Calculations on a film, in (0001) orientation, of Al (approximately 14 Å thick, with Ag on the outermost Al sites) with PBEsol+SOC (remark: doubtful) yield a mean density of states in a window of roughly ±0.2 eV centred on E_F of 0.486 states/eV per atom.
With rVV10, we obtain for a sheet of SnPt2O6 in C2/m (1 layer) (remark: doubtful) an electron effective mass m* of 1.44 mₑ.
With OFR2, we obtain for the Te_i^{0} defect in Sn2Hf3Se5Te5 in No. 1 (30-atom host supercell, chemical potentials taken from the elemental phases) (remark: doubtful: it includes the strain energy of another functional's geometry) a defect formation energy of 1.10 eV.
With DFT-PBEsol, we obtain for the (11-20) facet of V3HfC4 in No. 166 (d_slab = 6.0 Å) a work function Φ of 4.05 eV.
With r²SCAN+D3(BJ)-ATM, we obtain for the (11-20) facet of AlYCO in No. 166 (d_slab = 6.9 Å) an ionization energy of 3.50 eV.
Calculations on the Ge_Co defect in hcp Co (site fraction 1/36) with DFT-r2SCAN yield a ΔE_sub of -0.02 eV.
With DFT (LDA), we obtain for Al2Ti2GeO9 in C2/m (remark: doubtful: it includes the strain energy of another functional's geometry) an enthalpy of formation of -2.95 eV atom⁻¹.
With DFT-PBEsol, we obtain for a neutral Nb vacancy in Ta3NbP4 in Imm2 (32-atom cell, from the pure elements) a defect formation energy of 4.94 eV.
Calculations on the In_i^{0} defect in BiIn2Ag9 in No. 123 (24-atom host supercell, chemical potentials taken from the elemental phases) with DFT-PBEsol (remark: doubtful: the cell, or its vacuum, may be too small for this result) yield a defect formation energy of 2.05 eV.
With DFT-HSE06, we obtain for the P_As defect (next to 1 Ga and 3 In) in GaIn5N4As2 in No. 1 (site fraction 1/4) a ΔE_sub of -0.33 eV.
Calculations on Mg2Ag4SnGeSe8 in C2 with mBJ yield an electron effective mass m* of 0.22 mₑ.
Calculations on a neutral Ti-on-Zr antisite in a sheet of ZrTiI4 (36-atom cell, from the pure elements) with DFT-r2SCAN yield a defect formation energy of 0.66 eV.
Calculations on the As_Ge defect (8-fold site) in SnNi2Y4Ge4 in No. 2 (site fraction 1/12) with HISS yield a mean density of states in a window of roughly ±0.4 eV centred on E_F of 0.289 states/eV per atom.
Calculations on the (11-20) facet of AlInCr4C2 in No. 187 (d_slab = 4.3 Å) with DFT (LDA) yield a mean density of states in a window of roughly ±0.2 eV centred on E_F of 0.695 states/eV per atom, a spin polarisation of the electronic states near the Fermi level of 32.32 % and a maximum local spin moment of 1.736 Bohr magnetons.
Calculations on ZrTi2Si2 in P4/mbm with DFT-r2SCAN yield a volume per atom of 16.3 Å³/atom.
Calculations on Pt8CoAuZn6 in Cmmm with DFT-PBEsol (remark: doubtful: it relaxed to a cell whose proportions differ from the given one's by over 8%) yield a mean density of states in a window of roughly ±0.4 eV centred on E_F of 0.503 states/eV per atom, a spin polarisation of the electronic states near the Fermi level of -35.01 %, a maximum local spin moment of 1.830 Bohr magnetons and a ΔE_mix vs. I4/mmm Pt4AuZn3 and I4/mmm Pt4CoZn3 of 14.96 meV atom⁻¹.
With evGW0@PBEsol, we obtain for AgNaF2 in No. 194 a calculated largest eigenvalue gap in the neighborhood of the Fermi level of 4.277 eV and a calculated ε(lowest unoccupied) − ε(highest occupied) of 4.277 eV.
With DFT-PBEsol, we obtain for the V_Si^{0} defect (next to 5 Pt, 2 Si and 1 Ti) in Pt3TiSi3Ge in No. 6 (32-atom host supercell, chemical potentials taken from the elemental phases) a defect formation energy of 1.07 eV.
Calculations on the Lu_Ta defect in TaSi2 in No. 153 (site fraction 1/9) with r²SCAN+rVV10 yield a mean density of states in a window of roughly ±0.4 eV centred on E_F of 0.251 states/eV per atom.
With DFT-PBEsol, we obtain for the (110) facet of CoB in No. 62 (d_slab = 7.8 Å) a work function Φ of 5.24 eV.
Calculations on the (001) facet of Pt2ZrHfLa2 in No. 72 (d_slab = 4.7 Å) with HISS yield a mean density of states in a window of roughly ±0.2 eV centred on E_F of 0.889 states/eV per atom.
Calculations on the (110) facet of Ir5TiSc4 in No. 123 (d_slab = 8.7 Å) with DFT-r2SCAN yield a surface energy per unit area of 2.04 J m-2.
Calculations on W substituting for Fe in LiLa2FeO6 in R-3 (1 in 4) with EV93 (remark: not the ground state) yield a net μ_spin per cell of 7.991 Bohr magnetons and a maximum local spin moment of 2.190 Bohr magnetons.
Calculations on a vanadium substitutional on silicon in A15 Mo3Si in No. 223 (site fraction 1/8) with DFT (LDA) yield a mean density of states in a window of roughly ±0.4 eV centred on E_F of 0.592 states/eV per atom.